## reaction 4 AlH3(N(CH3)3)(g) + RuOF4(g) → Ru(s) + 4 AlF(g) + 4 N(CH3)3(g) + 5 H2(g) + H2O(g)
ωB97M(2) with measured sublimation enthalpies results
remark: the same calculation in ωB97M-V missed its lab check
heat of reaction at 298 K (ΔH): -4.94 eV

## reaction Ni(dmap)2(g) + 2 SiH4(g) → NiSi2(s) + CH3N(CH3)CH2C(CH3)O(g) + CH3NCH2(g) + 3/2 C2H2(g) + 11/2 H2(g) + H2O(g), dmap: 1-dimethylamino-2-propoxide
ωB97M(2) with measured sublimation enthalpies and rev-vdW-DF2's formation energy of the solid results
remark: the same calculation in ωB97M-V missed its lab check
heat of reaction at 298 K (ΔH): 4.17 eV